Calculations on a surface Zr atom (bonded to H and 6 O; 1.3 Å below the adsorbate-free surface's top heavy atom) beside the adsorbed product of the step O-Zr(C5H5)(NMe2)2* → O-ZrH(C5H5)(NMe2)* + MeN=CH2 (earlier: ZrCp(NMe2)3 binds at O-H and loses NMe2 as HNMe2) on monoclinic ZrO₂(1̄11) hydroxylated to 4.5 bridged OH groups/nm² (adsorbed at an areal density of 0.75/nm²) with r²SCAN+rVV10 (remark: the product may have lower forms) yield a Zr-H bond distance of 2.03 Å, a shortest Zr–O bond length of 2.05 Å and a length of the longest zirconium–oxygen bond of 2.25 Å.